DFT results

revPBE gives TaTiC2 (space group R3m, #160) (+2% biaxial strain parallel to (0001)) a density of states within about 0.2 eV of the Fermi level of 0.356 states/eV per atom and a mean Fermi velocity of 4.738 10⁵ m/s. r2SCAN predicts that rock-salt tantalum carbide (space group Fm-3m, #225) has a density of states within about 0.2 eV of the Fermi level of 0.320 states/eV per atom and a mean Fermi velocity of 9.402 10⁵ m/s.